ZrTiTe4 (P2/m), -2% uniaxial strain along [001] by rVV10 (remark: doubtful) → average DOS within approximately ±0.2 eV of the Fermi level 0.382 states/eV per atom